DFT results

[B2GP-PLYP-D3(BJ)//ωB97X-D3(BJ)] gas-phase dissociative electron attachment e⁻ + MgCp(SH) → Mg(SH) + Cp⁻ (remark: not checked against measurements): 0 K thermochemical limit for the reaction = 1.74 eV
[r2SCAN-D4//ωB97X-D3(BJ)] gas-phase ion-pair formation e⁻ + TaCl4(StBu) → TaCl3(StBu)⁺ + Cl⁻ + e⁻ (remark: not checked against measurements): 0 K thermochemical limit for the reaction = 6.56 eV
[r2SCAN-D4//ωB97X-D3(BJ)] gas-phase ion-pair formation e⁻ + SiF2(SMe) → SiF(SMe)⁺ + F⁻ + e⁻ (remark: not checked against measurements): 0 K thermochemical limit for the reaction = 10.32 eV
[CCSD(T)//ωB97X-D3(BJ)] gas-phase dissociative electron attachment e⁻ + P(OMe)2 → P(OMe) + OCH3⁻ (remark: not checked against measurements): 0 K thermochemical limit for the reaction = 2.06 eV
[ωB97M-V//ωB97X-D3(BJ)] the gas-phase dissociative ionization e⁻ + AlH2(CF3) → AlH(CF3)⁺ (rearranged) + H + 2 e⁻ (remark: not checked against measurements): 0 K thermochemical limit for the reaction = 9.67 eV
[r2SCAN-D4//ωB97X-D3(BJ)] the gas-phase dissociative ionization e⁻ + IrCp(C2H4)(CO) → IrCp(C2H4) + CO⁺ + 2 e⁻ (remark: not checked against measurements): 0 K thermochemical limit for the reaction = 16.78 eV
[r2SCAN-D4//ωB97X-D3(BJ)] gas-phase dissociative ionization e⁻ + AcOMe → CH3OC(O)CH2⁺ (rearranged) + H + 2 e⁻, parent molecule: methyl acetate: 0 K thermochemical limit for the reaction = 12.52 eV
[PBE0-D3(BJ)//ωB97X-D3(BJ)] electron-attachment-induced dissociation of gaseous AlH into H⁻ and a neutral aluminum atom (remark: not checked against measurements): 0 K thermochemical limit for the reaction = 2.30 eV
[PBE0-D3(BJ)//ωB97X-D3(BJ)] the gas-phase dissociative ionization e⁻ + CClI → CCl⁺ + I + 2 e⁻: 0 K thermochemical limit for the reaction = 11.08 eV
[CCSD(T)//ωB97X-D3(BJ)] process GeClBr3(g) + e⁻ → GeClBr2(g) + Br⁺(g) + 2e⁻ (remark: not checked against measurements): 0 K thermochemical limit for the reaction = 14.80 eV
[PBE0-D3(BJ)//ωB97X-D3(BJ)] gas-phase dissociative ionization e⁻ + Nb(NtBu)Br → NbBr⁺ + NtBu + 2 e⁻ (remark: not checked against measurements): 0 K thermochemical limit for the reaction = 12.45 eV
[PBE0-D3(BJ)//ωB97X-D3(BJ)] dissociative electron ionisation of an isolated CHF=CF molecule into C2HF⁺, atomic fluorine and 2 outgoing electrons, parent molecule: 1,2-difluorovinyl radical (remark: not checked against measurements): 0 K thermochemical limit for the reaction = 13.51 eV
[B2GP-PLYP-D3(BJ)//ωB97X-D3(BJ)] the gas-phase dissociative electron attachment e⁻ + Si(vinyl)Cl2 → Si(vinyl)Cl + Cl⁻ (remark: not checked against measurements): 0 K thermochemical limit for the reaction = -0.28 eV
[B2GP-PLYP-D3(BJ)//ωB97X-D3(BJ)] the gas-phase dissociative electron attachment e⁻ + CI4 → CI3 + I⁻ (remark: not checked against measurements): 0 K thermochemical limit for the reaction = -1.25 eV
[r2SCAN-D4//ωB97X-D3(BJ)] gas-phase dissociative electron attachment e⁻ + LaCl2(OMe) → LaCl2 + OCH3⁻ (remark: not checked against measurements): 0 K thermochemical limit for the reaction = 3.35 eV
[B2GP-PLYP-D3(BJ)//ωB97X-D3(BJ)] the gas-phase dissociative ionization e⁻ + HfF2(NH3) → HfF2⁺ + NH3 + 2 e⁻ (remark: not checked against measurements; the spin-orbit correction may lower a closed shell slightly too much): 0 K thermochemical limit for the reaction = 8.60 eV
[CCSD(T)//ωB97X-D3(BJ)] the gas-phase dissociative electron attachment e⁻ + Ga(vinyl)3 → Ga(vinyl)2 + C2H3⁻ (remark: not checked against measurements): 0 K thermochemical limit for the reaction = 3.05 eV
[CCSD(T)//ωB97X-D3(BJ)] Mn(CO)2⁻ + CO channel of dissociative attachment to Mn(CO)3 in the gas phase (remark: not checked against measurements; spin-contaminated; a ground state's spin is unsure): 0 K thermochemical limit for the reaction = 0.34 eV
[B2GP-PLYP-D3(BJ)//ωB97X-D3(BJ)] gas-phase dissociative ionization e⁻ + Ti(NH2)2(NMe2)2 → Ti(NH2)(NMe2)2 + NH2⁺ + 2 e⁻ (remark: not checked against measurements): 0 K thermochemical limit for the reaction = 14.99 eV
[CCSD(T)//ωB97X-D3(BJ)] the gas-phase dissociative electron attachment e⁻ + BH2(NHMe) → BH(NHMe) + H⁻ (remark: not checked against measurements): 0 K thermochemical limit for the reaction = 3.80 eV
[PBE0-D3(BJ)//ωB97X-D3(BJ)] gas-phase EI fragmentation RhI4 + e⁻ → [RhI3]⁺ (rearrangement ion) + I + 2e⁻ (remark: not checked against measurements; a ground state's spin is unsure): 0 K thermochemical limit for the reaction = 10.17 eV
[CCSD(T)//ωB97X-D3(BJ)] ionizing electron–TiCl(OH)2 collision producing TiCl(OH) + OH⁺ + 2e in the gas phase (remark: not checked against measurements): 0 K thermochemical limit for the reaction = 18.12 eV
[B2GP-PLYP-D3(BJ)//ωB97X-D3(BJ)] dissociative ionization of gas-phase Rh(O)H by electron impact to give RhO⁺ + H + 2e⁻ (remark: not checked against measurements): 0 K thermochemical limit for the reaction = 11.16 eV
[CCSD(T)//ωB97X-D3(BJ)] dissociative electron attachment to gas-phase CFBr3 yielding CBr3⁻ + F (remark: not checked against measurements): 0 K thermochemical limit for the reaction = 2.02 eV
[PBE0-D3(BJ)//ωB97X-D3(BJ)] the gas-phase dissociative ionization e⁻ + CHBr3 → CBr3⁺ + H + 2 e⁻: 0 K thermochemical limit for the reaction = 11.60 eV
[PBE0-D3(BJ)//ωB97X-D3(BJ)] the gas-phase dissociative electron attachment e⁻ + GaCl2(OSiH3) → GaCl2⁻ + SiH3O (remark: not checked against measurements): 0 K thermochemical limit for the reaction = 1.21 eV
[PBE0-D3(BJ)//ωB97X-D3(BJ)] gas-phase dissociative ionization e⁻ + Cu(acac)(CNMe) → Cu(acac) + CNMe⁺ + 2 e⁻, CNMe: methyl isocyanide, acac: acetylacetonato (remark: not checked against measurements): 0 K thermochemical limit for the reaction = 13.05 eV
[PBE0-D3(BJ)//ωB97X-D3(BJ)] gas-phase dissociative ionization e⁻ + HfCl3(OiPr) → HfCl2(OiPr)⁺ + Cl + 2 e⁻ (remark: not checked against measurements): 0 K thermochemical limit for the reaction = 12.20 eV
[r2SCAN-D4//ωB97X-D3(BJ)] gas-phase dissociative electron attachment e⁻ + BMe2(NHMe) → BMe(NHMe)⁻ + CH3 (remark: not checked against measurements): 0 K thermochemical limit for the reaction = 4.11 eV
[PBE0-D3(BJ)//ωB97X-D3(BJ)] dissociative (e,2e) reaction of gas-phase AuO yielding Au⁺ and atomic O (remark: not checked against measurements; includes a large, rough spin-orbit shift): 0 K thermochemical limit for the reaction = 11.48 eV
[r2SCAN-D4//ωB97X-D3(BJ)] gas-phase ion-pair formation e⁻ + InHEt2 → InHEt⁺ + C2H5⁻ + e⁻ (remark: not checked against measurements): 0 K thermochemical limit for the reaction = 8.81 eV
[ωB97M-V//ωB97X-D3(BJ)] the gas-phase dissociative ionization e⁻ + ZnHMe → ZnH + CH3⁺ + 2 e⁻ (remark: not checked against measurements): 0 K thermochemical limit for the reaction = 12.89 eV